## surface-fluorinated monoclinic HfO2(-111) (F coverage: 18.3 atoms/nm²), reaction HfBr2* + F* + SiBr4(g) → HfBr3* + SiFBr3(g) at a top Hf atom (originally bonded to 6 F; already out on the surface, 6.3 Å from its lattice site), on a reconstructed surface, cell area 1.31 nm²
HSE06-D3(BJ)//r2SCAN+rVV10 results
remark: not checked against measurements; the surface has many rebuilt forms, and lower ones may exist; the surface is metastable, as it has a lower form
reaction energy of the ligand's uptake: -0.28 eV

## ZrF4 (amorphous), reaction Zr(NMe2)3* + F* + HNMe2(g) → Zr(NMe2)4* + HF(g) at a top Zr atom (originally bonded to 6 F), 1.39 nm² slab cell
rev-vdW-DF2//r2SCAN+rVV10 results
remark: not checked against measurements; a state may be metastable; one site of one small amorphous model
reaction energy of the ligand's uptake: 2.00 eV

## MnCl2(10-14) surface, reaction Mn(C2H5)* + Cl* + C2H6(g) → Mn(C2H5)2* + HCl(g) at a top Mn atom (originally bonded to 5 Cl), 1.58 nm² slab cell
rev-vdW-DF2//r2SCAN+rVV10 results
remark: not checked against measurements; a state may be metastable
reaction energy of the ligand's uptake: 2.52 eV